DFT results

According to rev-vdW-DF2//r2SCAN+rVV10, the removal of one surface atom as MoF6(g) on bare Mo(110) following fluorine adsorption, 14.3 × 10¹⁴ cm⁻² F added (0.84 nm² supercell) (remark: not checked against measurements; an upper bound) has a removal energy at the easiest site found, with any ligands taken from the surface of 6.93 eV.

According to PBE0-D3(BJ)/SMD//B3LYP-D4, the aqueous cleavage of the Si-O bond of Si(CH3)3-OSi(OH)3 (a cluster model of a silylated oxide or low-k film) by HF with acetic acid (associative reaction path, 1 M etchant as a preformed complex, 3 added explicit waters) (remark: this method missed its lab check) has a ΔG‡ at 25 °C (maximum rise in G from the reactants or any prior minimum) of 92.9 kJ/mol and a log10 of the Eyring rate constant per bond (s⁻¹) at 25 °C and 1 M preassociated etchant of -3.5.